Crystal	Space group	Case	Functional	Result	experimental value
BeSb2	C2/c	-	r2SCAN+rVV10	density 5.38 g/cm³; energy above competing phases 9 meV/atom; cohesive energy 3.14 eV/atom	-
PbLa2O4	Fd-3m	-	r2SCAN	density 6.60 g/cm³; energy above competing phases 160 meV/atom; cohesive energy 5.98 eV/atom	-
Ag13Sb12O37	R3	-	r2SCAN	density 6.86 g/cm³; energy above competing phases 41 meV/atom; cohesive energy 3.87 eV/atom; states at Fermi level 0.17 per eV per atom	-
CsNi2Te3	R-3m	-	r2SCAN+rVV10	density 5.92 g/cm³; energy above competing phases 33 meV/atom; cohesive energy 3.49 eV/atom	-
TiMo3C4	Pm	-	r2SCAN	density 7.72 g/cm³; energy above competing phases 130 meV/atom; cohesive energy 6.78 eV/atom; states at Fermi level 0.39 per eV per atom	-
Zr	C2221	-	r2SCAN	density 6.47 g/cm³; energy above competing phases 75 meV/atom; cohesive energy 5.62 eV/atom; states at Fermi level 0.98 per eV per atom	Zr (P63/mmc): cohesive energy = 6.14 eV per atom (heat of sublimation); Zr (hcp, P63/mmc): density = 6.49 g/cm³ (298 K)
AlSi4C4N	Cmc21	-	r2SCAN	density 3.23 g/cm³; energy above competing phases 27 meV/atom; cohesive energy 6.29 eV/atom	-
Y3GeC	Pnma	-	PBEsol	density 5.40 g/cm³; energy above competing phases 18 meV/atom; states at Fermi level 0.80 per eV per atom	-
Lu6V36C35	C2/m	-	r2SCAN	density 6.82 g/cm³; energy above competing phases 80 meV/atom; cohesive energy 6.55 eV/atom; states at Fermi level 0.35 per eV per atom	-
Li2IrO3	P21/m	-	r2SCAN	density 7.92 g/cm³; energy above competing phases -2 meV/atom; cohesive energy 4.69 eV/atom	-
AgBeGaTe3	Cm	-	r2SCAN+rVV10	density 5.77 g/cm³; energy above competing phases 26 meV/atom; cohesive energy 3.26 eV/atom	-
Co20B7	I4	-	r2SCAN	density 8.30 g/cm³; energy above competing phases 70 meV/atom; cohesive energy 5.18 eV/atom; states at Fermi level 0.57 per eV per atom	-
Al2Te3	Cc	-	r2SCAN+rVV10	density 4.54 g/cm³; energy above competing phases 7 meV/atom; cohesive energy 3.50 eV/atom	Al2Te3 (hexagonal, P63mc): density = 4.5 g/cm³; Al2Te3 (phase not stated): cohesive energy = 3.36 eV per atom (heats of formation)
CsIr4Ga2Ge2	I4/mmm	-	r2SCAN+rVV10	density 11.28 g/cm³; energy above competing phases 60 meV/atom; cohesive energy 5.32 eV/atom; states at Fermi level 0.39 per eV per atom	-
Na3SrTa4O12	Im-3	-	r2SCAN	density 7.37 g/cm³; energy above competing phases -9 meV/atom; cohesive energy 6.53 eV/atom; states at Fermi level 0.15 per eV per atom	-
Hf4Zr2Sn3N4	P3m1	-	r2SCAN	density 10.48 g/cm³; energy above competing phases 98 meV/atom; cohesive energy 6.33 eV/atom; states at Fermi level 0.20 per eV per atom	-
Sc2Hf3N6	C2/m	no spin	r2SCAN+rVV10	density 9.47 g/cm³; cohesive energy 7.07 eV/atom; states at Fermi level 0.192 per eV per atom	-
Mg7Hg24MoNSe31	R3m	-	r2SCAN+rVV10	density 7.03 g/cm³; energy above competing phases 96 meV/atom; cohesive energy 2.40 eV/atom; states at Fermi level 0.05 per eV per atom	-
TlBiGe2O6	P-1	-	r2SCAN	density 7.00 g/cm³; energy above competing phases 55 meV/atom; cohesive energy 4.44 eV/atom	-
TlHo3(AsO4)4	Pmmn	-	r2SCAN+rVV10	density 6.78 g/cm³; energy above competing phases 17 meV/atom	-
Mg7Ge9O24	P2	-	r2SCAN	density 4.48 g/cm³; energy above competing phases 50 meV/atom; cohesive energy 5.09 eV/atom	-
La4MgRu9Rh6As48	R-3	-	r2SCAN	density 7.49 g/cm³; cohesive energy 4.17 eV/atom; states at Fermi level 0.265 per eV per atom	-
PbHfO3	Pbam	-	r2SCAN+rVV10	density 10.34 g/cm³; energy above competing phases 10 meV/atom; cohesive energy 6.48 eV/atom	-
VSbO4	C2/c	-	r2SCAN+rVV10	density 5.12 g/cm³; energy above competing phases 87 meV/atom; cohesive energy 5.24 eV/atom	VSbO4 (P42/mnm): density = 5980 kg/m³, or 5.98 g/cm³